GeH4 adsorbed on bare β-Ga2O3(010), coverage 0.73 per nm², intact
functional: r²SCAN+rVV10
remark: the surface is metastable, as it has a lower form; at best metastable, as a reacted form is lower in r2SCAN+rVV10
shortest H_ads–Ga_surf bond distance: 2.00 Å
largest change in Ge-H bond length on adsorption: 0.031 Å